First-principles data

tetragonal Fe<sub>5</sub>Co<sub>3</sub>(1 0 0) surface (I4/mmm), 4.0 Å thick film by HSE (remark: doubtful) -> spin polarisation in the vicinity of the Fermi level -27.96 %
tetragonal TiAg<sub>2</sub>Al<sub>9</sub> (P4/mmm), neutral V<sub>Ag</sub> center, 48-atom simulation cell, with respect to the elemental phases by r2SCAN+D3(BJ) -> E<sub>form</sub> 0.23 eV
monoclinic NaSnF<sub>2</sub>Cl (P2<sub>1</sub>/m) by GGA-PBEsol -> shortest interatomic distance 2.089 Å
orthorhombic BeHgS<sub>2</sub>(1 0 0) surface (Pna2<sub>1</sub>), 16.0 Å thick film by r2SCAN+SOC -> calculated lowest direct band-gap energy E<sub>dir</sub> 2.093 eV
trigonal Co<sub>6</sub>PdNi(11-20) surface (P3m1), 6.3 Å thick film by r2SCAN+rVV10 (remark: doubtful: it includes the strain energy of another functional's geometry) -> surface energy 2.50 J/m2
hexagonal TiCoSi (P-62m), Cd<sub>Ti</sub> center, 1 out of 9 by HSE -> substitution energy E<sub>sub</sub> 3.22 eV
monoclinic Zn<sub>6</sub>STe<sub>5</sub> (Pm), Hg<sub>Zn</sub> center (site 5 of 6), 1 out of 12 by r²SCAN -> calculated largest E<sub>g</sub> near the Fermi energy 1.058 eV, calculated HOMO-LUMO energy gap ΔE<sub>HL</sub> 1.058 eV
monoclinic PbCd<sub>2</sub>Se<sub>3</sub>(0 1 0) surface (C2/c), 18.5 Å thick film by LDA -> electron affinity χ 4.38 eV